- Ra4 Se2 Sn1 in I41/amd: r²SCAN E_f -1.47 eV/atom